antimonselite (Sb2Se3) was studied in r2SCAN+rVV10 shifted to the HSE06 gap, where its na(589 nm) equals 4.33, its refractive index at 589 nm for light polarized along b equals 6.02 and its RI at 589 nm (along c) equals 5.58. When Sb2Se3 (Pnma) is measured, the refractive index is 5.132 (at 633 nm, crystalline state, ellipsometry) and the refractive index is 4.05 (at 1550 nm, crystalline state, ellipsometry).
Within r²SCAN, RbSmC2O6 (#15) is found to have a bulk-to-shear modulus ratio of 2.42, a longitudinal wave velocity of 4.69 km s⁻¹, a sound velocity vT (shear mode) of 2.42 km s⁻¹, a mean sound velocity vm of 2.71 km s⁻¹, a Debye characteristic temperature of 334 K and an amorphous limit of the lattice thermal conductivity of 0.91 W m⁻¹ K⁻¹.
Within r²SCAN, SnPtZr (#186) is found to have a CIELAB lightness L* of 77, a color coordinate a* of -2, a CIE 1976 b* coordinate of 5 and a C* of 5.
Within r²SCAN, HgMgS2 (#33) is found to have a band-gap shift per unit pressure of 50.4 meV/GPa, a calculated slope of Eg versus the natural logarithm of volume of -2.96 eV, a calculated direct-gap volume deformation potential aV of -2.96 eV and a bulk modulus (K) of 58.8 GPa.
CuHf (#129) was studied in r²SCAN, where its V/N equals 17 Å3/atom.
Within r²SCAN, AuCuRhMg3Y3 (#174) is found to have a plasma energy ħω_p of 3.39 eV, a root-mean-square Fermi velocity of 3.36 ×10⁵ m/s, a ρλ of 16.4 ×10⁻¹⁶ Ω m², a minimum plasma frequency of 2.61 eV, a maximum Drude plasma frequency of 4.56 eV and a ρλ along the most favorable axis of 9.13 ×10⁻¹⁶ Ω m².
In2Pd3Hf (#65) was studied in r²SCAN, where its resistivity–mean free path product along the worst axis equals 38.1 ×10⁻¹⁶ Ω m².
Ir2TiZr (#63) was studied in r²SCAN, where its unscreened Drude plasma frequency ħω_p equals 3.09 eV, its lowest of the three principal unscreened plasma energies equals 1.57 eV, its position of the lowest plasmon resonance equals 13.38 eV, its opaque-surface solar absorptance α_sol equals 45 %, its daylight transmittance of a 10 nm film equals 18 % and its width of the hyperbolic frequency range equals 0.00 eV.